- an O vacancy with added S near the interface of amorphous SiO2 on amorphous InGaZnO4, 0.8 Å into the amorphous InGaZnO4 from interface 1: DFT-r2SCAN (remark: one site in one model; a lower structure may be missing; includes a wider rearrangement of the stack; an unsure charge correction; not checked against measurements) passivation reaction energy (negative if exothermic) exchanging atoms with orthorhombic S8 (Fermi level at mid-gap of amorphous InGaZnO4) 0.47 eV, passivation energy, H<sub>2</sub>S in and H<sub>2</sub> out, exothermic < 0, Fermi level at amorphous InGaZnO<sub>4</sub> mid-gap 0.75 eV